First-principles data

At the r2SCAN (VASP, relaxed, spin orbit: False) level, a-Pt₀.₅₀Si₀.₅₀/Si (contact sample 3, dopant: In_Si, plane 3, site 1, NN: 4 Si) shows a ΔE_seg (bulk reference) of -0.231 eV, a ΔSBH for electrons of 0.145 eV and a dopant-induced volume change of 6.62 Å³.
According to LDA (CP2K, on a learned potential's structure), Rh Σ5(210) GB + Si_i (site 1) + Si_i (site 2) has a RA product of 1.118 fΩ m².
According to PET-MAD (a learned potential), Cu Σ3(111) GB (model 2) has an excess volume Vex of 0.0115 Å.
According to r2SCAN (our DFT code, four layers), oxygen on Ru(0001) at +2% strain has an O adatom adsorption energy (1/4 ML) of -3.18 eV and a Φ(1/4 ML) − Φ(clean) of 0.19 eV.
At the PET-MAD (a learned potential) level, Si hopping along Si¹⁺-O-Sn(for Si⁴⁺) at a Si(110)/SiO2 interface, model A (across 8: Si-O-Si 135°) at -0.1% strain shows a defect formation energy relative to the atom in c-Si of -2.78 eV and a site energy difference (final site minus initial site) of 4.08 eV.
According to r2SCAN (VASP, unrelaxed), P for Ge in the film (site 6, with 7 Ti, 1 Ge and 1 Si as neighbours) at a contact of amorphous Ti0.50(Si,Ge)0.50 on Si0.5Ge0.5, sample 4 has a ΔE_seg (bulk reference) of -1.17 eV and a ΔSBH for electrons of -0.00676 eV.
According to HSE06+SOC, an amorphous Mo₀.₃₃Si₀.₆₇ contact on Si (sample 2) with Sb in place of the Si atom at site 9 in the film (adjacent to 6 Mo and 2 Si) has a ΔE_seg (bulk reference) of 0.154 eV and a ΔSBH for electrons of 0.074 eV.
According to HSE06 (VASP), O2 on Au(111) at +4% strain, bare has an activation energy for O₂ dissociation of 1.9 eV, a dissociative chemisorption energy ΔE_diss of O₂ of 0.127 eV and a work function of the surface without the incoming O₂ of 5.19 eV.
According to a tunnelling model on HSE06+SOC, a-Ni₀.₅₀Si₀.₅₀/Si (contact sample 4, dopant: Se_Si, plane 2, site 2, NN: 4 Si) has a log₁₀ of the contact resistance-area product in Ω·cm² of -9.21.
According to r²SCAN, a-Ti₀.₅₀Si₀.₅₀/Si (contact sample 3, dopant: In_Si, plane 3, site 1, NN: 4 Si) has a dopant-induced volume change of 9.13 Å³, a residual energy after dopant removal of 0.00073 eV and an absolute residual volume change after dopant removal of 0.021 Å³.
At the PET-MAD (a learned potential) level, O_ads on Au(111) covered with one monolayer of Ti shows an O adatom adsorption energy (1/4 ML) of -6.93 eV, a ΔE_ads(O, 1/4 → 1/2 ML) of -6.90 eV, an adsorption energy of oxygen on increasing the coverage from 1/2 to 1 ML of -6.13 eV and a frequency of the oxygen vibration normal to the surface at 1/4 ML coverage of 446 cm⁻¹.
At the BEEF-vdW (VASP) level, chemisorbed O on 1 ML Mo/Pt(111) strained by +7% shows an O adatom adsorption energy (1/4 ML) of -4.55 eV, a ΔE_ads(O, 1/4 → 1/2 ML) of -4.38 eV, an adsorption energy of oxygen on increasing the coverage from 1/2 to 1 ML of -3.69 eV, a Φ(1/4 ML) − Φ(clean) of -0.16 eV and a frequency of the oxygen vibration normal to the surface at 1/4 ML coverage of 458 cm⁻¹.
According to BEEF-vdW (Quantum ESPRESSO, free layers: 2, k points: 12, layers: 4), O/Nb(110) at +1.7% strain has an O adatom adsorption energy (1/4 ML) of -4.75 eV, a Φ(1/4 ML) − Φ(clean) of -0.03 eV and a frequency of the oxygen vibration normal to the surface at 1/4 ML coverage of 453 cm⁻¹.
According to HSE06 (VASP), oxygen chemisorbed on a one-atom-thick vanadium overlayer on the (0001) face of ruthenium (remark: may be unconverged) has a Φ(1/4 ML) − Φ(clean) of -0.15 eV.
According to r2SCAN (our DFT code, on a learned potential's structure, grain ang: 14, mesh ang: 32, relaxed ang: 10), the Σ3(112) GB in Mo with interstitial C (site 2) and a vacancy at the compressed site, in a 2× supercell has an E_seg per defect of -1.21 eV.
According to r2SCAN (CP2K, on a learned potential's structure), As hopping along Si²⁺-O-Si⁴⁺ at a thick Si(001)/SiO2 interface, model F (across 25: Si-O-Si 159°) has a defect formation energy relative to the atom in c-Si of 3.28 eV and a site energy difference (final site minus initial site) of 0.0144 eV.